First-principles data

DFT-r2SCAN gives the neutral Co_Al defect (next to 4 Co and 4 Ta) in TiTaCo2Al4 (P4mm, tetragonal) (supercell of 32 atoms) a mean outward shift of the defect site's first shell of neighbours of -0.073 Å and a largest shift of a host atom of 0.093 Å.

DFT-r2SCAN predicts that the neutral Sr_Sb defect (3-fold site) in Sr3Pd4Sb4 (Pmmm, orthorhombic) (supercell of 33 atoms) has a mean outward shift of the defect site's first shell of neighbours of 0.196 Å and a largest shift of a host atom of 0.582 Å.

DFT-r2SCAN predicts that a neutral O vacancy in LiVO2 (I41/amd) (32-atom cell) has a mean outward shift of the defect site's first shell of neighbours of 0.016 Å and a largest shift of a host atom of 0.155 Å.

DFT-PBEsol gives the neutral v_In defect in InAl5N6 (P3m1, trigonal) (supercell of 48 atoms) a mean outward shift of the defect site's first shell of neighbours of 0.055 Å and a largest shift of a host atom of 0.198 Å.

DFT-r2SCAN gives the neutral Co_Mg defect in MgCo2BiO6 (R3, rhombohedral) (supercell of 40 atoms) a mean outward shift of the defect site's first shell of neighbours of -0.035 Å and a largest shift of a host atom of 0.113 Å.

DFT-r2SCAN predicts that the neutral v_In defect in Rh7In (Fm-3m, cubic) (supercell of 32 atoms) has a mean outward shift of the defect site's first shell of neighbours of -0.086 Å and a largest shift of a host atom of 0.086 Å.

DFT-r2SCAN gives the neutral v_Ga defect (next to 1 As and 3 P) in In3Ga4P4As3 (R3m, rhombohedral) (supercell of 42 atoms) a mean outward shift of the defect site's first shell of neighbours of 0.008 Å and a largest shift of a host atom of 0.167 Å.

DFT-r2SCAN predicts that the neutral Ru_Pd defect in ZrRuPdGa (I-4m2, tetragonal) (supercell of 32 atoms) has a mean outward shift of the defect site's first shell of neighbours of -0.015 Å and a largest shift of a host atom of 0.101 Å.